Computed values

HSE06 with r2SCAN's spin-orbit shift run on 2D heterostructure Mo₀.₅W₀.₅Se₂/PtSTe finished: calculated band gap Eg of PtSTe = 1.23 eV, calculated band gap Eg of Mo₀.₅W₀.₅Se₂ = 1.76 eV
HSE06 with r2SCAN's spin-orbit shift run on 2D heterostructure phosphorene/SnSe₂ (remark: unreliable, as it has next to no gap) finished: calculated band gap Eg of SnSe₂ = 1.45 eV, calculated band gap Eg of phosphorene = 1.55 eV
HSE06 with r2SCAN's spin-orbit shift run on 2D heterostructure GeH/MoS₂ finished: calculated band gap Eg of MoS₂ = 2.07 eV, calculated band gap Eg of GeH = 1.95 eV
HSE06 with r2SCAN's spin-orbit shift run on CaFI on ZrSe2 finished: calculated band gap Eg of ZrSe₂ = 1.08 eV, calculated band gap Eg of CaFI = 5.25 eV
HSE06 with r2SCAN's spin-orbit shift run on 2D heterostructure PtO₂/MoTe₂ finished: calculated band gap Eg of MoTe₂ = 1.37 eV, calculated band gap Eg of PtO₂ = 3.43 eV
HSE06 with r2SCAN's spin-orbit shift run on 2D heterostructure WSe₂/ZrS₃ finished: calculated band gap Eg of ZrS₃ = 2.01 eV, calculated band gap Eg of WSe₂ = 1.72 eV
HSE06 with r2SCAN's spin-orbit shift run on 2D heterostructure TeO₂/SnSe₂ finished: calculated band gap Eg of SnSe₂ = 1.45 eV, calculated band gap Eg of TeO₂ = 3.67 eV
HSE06 with r2SCAN's spin-orbit shift run on InSe on MoO3 (remark: unreliable, as it has next to no gap) finished: calculated band gap Eg of MoO₃ = 3.04 eV, calculated band gap Eg of InSe = 2.39 eV
HSE06 with r2SCAN's spin-orbit shift run on 2D heterostructure PtTeS/In2Se3-tet (remark: unreliable, as it has next to no gap) finished: calculated band gap Eg of In₂Se₃-tet = 1.50 eV, calculated band gap Eg of PtTeS = 1.23 eV
HSE06 with r2SCAN's spin-orbit shift run on MgAl2Se4 on HfSSe (remark: unreliable, as it has next to no gap) finished: calculated band gap Eg of HfSSe = 1.41 eV, calculated band gap Eg of MgAl₂Se₄ = 2.10 eV
HSE06 with r2SCAN's spin-orbit shift run on 2D heterostructure PtSe₂/Mo₀.₇₅W₀.₂₅Se₂ finished: calculated band gap Eg of Mo₀.₇₅W₀.₂₅Se₂ = 1.78 eV, calculated band gap Eg of PtSe₂ = 1.74 eV
HSE06 with r2SCAN's spin-orbit shift run on 2D heterostructure MoSe₂/PtTeS finished: calculated band gap Eg of PtTeS = 1.23 eV, calculated band gap Eg of MoSe₂ = 1.79 eV